## C7H4Cl2O in P2_1, #4, -3% biaxial strain parallel to (001)
HISS results
mean electron mass: 3.21 electron masses

## C7H5IO2 in P2_1, #4
r2SCAN+rVV10 results
mean electron mass: 4.07 electron masses